[Stillinger-Weber (force field)] tetragonal ordered ZnSe0.4Te0.6 (space group I-4m2, tetragonal), -1.5% [001] uniaxial strain: mean atomic volume = 26 Å³/atom
[DFT-PBEsol] W3S5Se, sheet, +1.5% uniaxial strain along a shortest lattice vector: calculated E_gap = 1.8 eV
[DFT (LDA)] tetragonal CoWAs (space group P4/nmm, tetragonal): DOS within ~0.2 eV of EF = 0.959 states/eV per atom, spin polarisation in the vicinity of the Fermi level = 5.68 %, max. atomic spin moment ms = 0.168 μB
[DFT-PBE] Sn2SSe (space group R-3m): ρ = 5.507 g/cc, average nearest-neighbor distance = 2.953 Å, a = 4.206 Å, cell parameter along the c axis = 20.57 Å, mean distance d_avg of the 6 nearest atoms from the Sn site = 2.973 Å
[DFT (r2SCAN)] cubic BiCuMg (space group F-43m, cubic), cell parameters taken from MgNiBi: DOS within ~0.2 eV of EF = 0.140 states/eV per atom
[PBE+U] triclinic NiFeLi2F6 (space group P-1, triclinic): a = 5.191 Å, lattice constant b = 5.221 Å, cell parameter along the c axis = 5.568 Å
[hybrid DFT (HSE06)] CdMg3S4 (space group P4mm): calculated E_gap = 1.5 eV
[PET-MAD-S 1.6 (machine-learned potential)] trigonal GaIn2P3 (space group P3m1, trigonal): E_f = -0.4 eV/atom
[PET-OMat-S (machine-learned potential)] trigonal Zn3S2Se (space group P3m1, trigonal), P3m1 atomic arrangement with 33% mixed pairs: E_f = -0.8 eV/atom
[PBE+D3(BJ)] BiSbTe2 (space group P3m1), -1.2% biaxial strain in the (0001) plane: a = 4.308 Å, cell parameter along the c axis = 23.89 Å, ρ = 7.602 g/cc, average nearest-neighbor distance = 3.049 Å, d_min(Te–first shell) = 3.002 Å, longest Te–neighbour distance in the first coordination sphere = 3.387 Å
[LDA (VWN)] orthorhombic MnMgF4 (space group Cmmm, orthorhombic), +3% [010] uniaxial strain: net magnetization = 0.8 μB/atom
[DFT-PBEsol] orthorhombic NbTaTiN3 (space group Imm2, orthorhombic) (remark: doubtful: it includes the strain energy of another functional's geometry): E_f = -1.4 eV/atom
[DFT (r2SCAN)] orthorhombic Nb5TaN6 (space group Imm2, orthorhombic), -1% [001] uniaxial strain: a = 2.960 Å, lattice constant b = 17.29 Å, cell parameter along the c axis = 5.060 Å, ρ = 9.355 g/cc, average nearest-neighbor distance = 2.217 Å, d_min(Ta–first shell) = 2.207 Å
[DFT-PBEsol] GeSnO4 (space group F-43m) (remark: doubtful): hole effective mass (harmonic mean over directions) = 2.618 mₑ
[DFT-PBEsol] tetragonal GaAgY2 (space group P4/mmm, tetragonal), 3 GPa: relative volume variation = -3.687 %
[PET-OMAD-S+D3(BJ) (machine-learned potential)] orthorhombic P2Te3 (space group Pnma, orthorhombic): mean atomic volume = 24 Å³/atom